Computed values

orthorhombic Ni₃GeS in Pmc2₁ was studied in DFT-PBEsol, where its enthalpy of formation equals -0.38 eV atom⁻¹.
Within DFT-r2SCAN, orthorhombic Y₂SnSe in Cmcm is found to have a net magnetization of 0.00 μB per atom.
orthorhombic Ba₃GaGe₃ in Imm2 was studied in r2SCAN with the coupling to phonons, where its γ (r2SCAN) equals 10.24 mJ/(mol K²).
tetragonal Ce₇ZrO₁₆ in P4/mmm was studied in DFT-HSE06, where its calculated band gap equals 3.43 eV.
Within HSE06+D3, tetragonal Ag₂ZnSiTe₄ in I4̄ is found to have a net magnetization of 0.00 μB per atom.
monoclinic RbPO₃ in P2₁/c was studied in r2SCAN+rVV10, where its mass density equals 3.40 g/cc, its E_compound − E_competing phases equals -83 meV/atom and its cohesive energy Ec equals 5.05 eV atom⁻¹.
V8GaC4 in C2/m was studied in DFT-r2SCAN, where its phonon-limited electrical resistivity at 300 K in the lowest-resistivity direction equals 67.43 μΩ-cm.
Cs3Nd(PO4)2 in P21/m (temperature: 300) was studied in DFT-HSE06, where its lattice contribution to the thermal conductivity at 300 K, maximum over all directions (Boltzmann transport, HSE06) equals 0.98 W m-1 K-1, its average isotopically pure lattice thermal conductivity at 300 K (BTE, HSE06) equals 0.70 W m-1 K-1, its fractional four-phonon scattering rate Γ4/Γ_tot of heat-carrying phonons at 300 K from the HSE06 Boltzmann transport equation (BTE) equals 15.6 %, its HSE06 BTE mean free path Λ50 at 50% thermal conductivity accumulation at 300 K equals 4.5 nm, its HSE06 lattice thermal conductivity in the a direction at 300 K from the phonon BTE equals 0.48 W m-1 K-1 and its bb component of the lattice thermal conductivity tensor at 300 K (BTE with HSE06 force constants) equals 0.98 W m-1 K-1.
Within r2SCAN+rVV10, tetragonal MgZrBi in P4/nmm is found to have a mean atomic volume of 23.7 Å³ per atom.
The (001) surface of NaCd2InTe4 in I-42m was studied in DFT-r2SCAN, where its surface formation energy equals 0.30 J/m^2.
Within DFT-r2SCAN, cubic Zr₃Zn₂O in P4₁32 is found to have a calculated band gap of 0.00 eV.
Within G0W0@r2SCAN, orthorhombic Rh₂Si in Pnma is found to have an inelastic lifetime τ of 2 eV electrons in the G0W0 approximation of 5.4 fs, a hot-electron inelastic mean free path at 2 eV calculated with G0W0 of 3.2 nm, a hot-electron inelastic mean free path at 5 eV calculated with G0W0 of 1.3 nm, a hot-hole lifetime at 2 eV (G0W0) of 3.5 fs and a G0W0 hole inelastic mean free path at 2 eV of 0.7 nm.
rutile FeF2 in P42/mnm (wavelength: 193) was studied in HSE06 with independent particles, where its α_HSE06(193 nm) equals 3.70 per μm, its electronic dielectric constant ε∞ (HSE06, IPA) equals 2.28 and its Abbe number from the HSE06 band structure equals 68.1.
tetragonal Mn₄Co₅Ga in P4/mmm was studied in r2SCAN, with independent particles, where its film k at 365 nm equals 3.44 and its refractive index n of the film at 365 nm equals 2.85.
Within DFT-r2SCAN, tetragonal MnNi₆As in P4/mmm is found to have a net magnetization of 0.87 μB per atom.
Ga2SiS in I-42d was studied in DFT-r2SCAN, where its enthalpy of formation equals -0.34 eV atom⁻¹.